Computed values

beta-tellurium trioxide, +3% uniaxial strain along [0001] | r2SCAN meta-GGA | frequency of the lowest Γ-point optical mode (negative values denote imaginary frequencies) 220.4 1/cm | direction-averaged lattice contribution to the thermal conductivity at 300 K 57.97 W/mK | in-plane (⊥ c) lattice thermal conductivity at 300 K 48.18 W/mK | lattice thermal conductivity κ_L along c at 300 K 77.55 W/mK | directionally averaged lattice thermal conductivity at 300 K without isotope scattering 60.18 W/mK
W3Zn2CdIn6 in Fmmm, on the lattice of W3Zn2CdAl6 | r2SCAN meta-GGA | frequency of the lowest Γ-point optical mode (negative values denote imaginary frequencies) 71.00 1/cm
Co2RhNi3Cd6 in Immm, No. 71, on the lattice of Co2RhNi3Zn6 | SevenNet-l3i5 (machine-learned potential) | frequency of the lowest Γ-point optical mode (negative values denote imaginary frequencies) 54.28 1/cm
ScRhFeCd in F-43m | HISS (remark: doubtful: the run may have ended in a false, metastable or unconverged electronic or spin state) | frequency of the lowest Γ-point optical mode (negative values denote imaginary frequencies) -93.65 1/cm